Computed values

[HSE06 hybrid DFT] V_Ga near the HfO2/GaN(0001) interface, 6.1-Å depth in GaN relative to interface 1, (0001) (Ga-polar) GaN face adjoining HfO2, bonded to 4 N atoms (remark: one site in one model; this method missed its lab check): isotropic N-14 hyperfine coupling of the atom with the most spin (charge state -2) = 38.1 MHz